HSE run on In2GeI4 (space group C2/m) finished: computed smallest direct gap = 1.279 eV